First-principles data

When a sheet of CuSnO2 (P4mm) (4 layers) is calculated with PBE+U+D3(BJ), the electron work function is 5.06 eV.
We ran r²SCAN on P substituting for S in a sheet of MoS2 (1 in 24) and found that its electron work function is 6.03 eV.
When the (112̄0) surface of PdCo (R3̄m, no. 166) (6.6 Å thick film) is calculated with PBEsol, the electron work function is 4.62 eV.
We ran LDA on an isolated sheet of TiGePTe₂ (R3m, no. 160) (2-layer slab) (remark: doubtful) and found that its electron work function is 5.12 eV.
When the (010) surface of CrPbO₄ (Cmmm, no. 65) (13.4 Å thick film) is calculated with vdW-DF-cx, the electron work function is 6.01 eV.
We ran PBE on the (112̄0) surface of TaGe₂Sb (R3m, no. 160) (7.3 Å thick film) and found that its electron work function is 4.52 eV.
We ran WC on the (010) surface of PdTiSi₂ (P2₁/m, no. 11) (5.3 Å thick film) and found that its electron work function is 4.41 eV.
When the (110) surface of Hf₅CN₄ (I4/m, no. 87) (15.3 Å thick film) is calculated with r²SCAN, the electron work function is 2.51 eV.
We ran PBEsol on the (100) surface of T′-CuLa₂O₄ (I4/mmm, no. 139) (5.9 Å thick film) and found that its electron work function is 4.33 eV.
When the (10-10) surface of Ti2AlC MAX phase (P63/mmc) (13.3 Å film) is calculated with PBEsol, the electron work function is 3.20 eV.
When the (100) surface of TaWMo (I4mm) (9.5 Å film) is calculated with PBE, the electron work function is 3.52 eV.
We ran PBE on a slab model of the (101̄0) surface of W₂Ta (thickness ≈ 8 Å, indexed as {211} in the underlying cubic cell, Mo substituted for the outermost W) and found that its electron work function is 4.03 eV.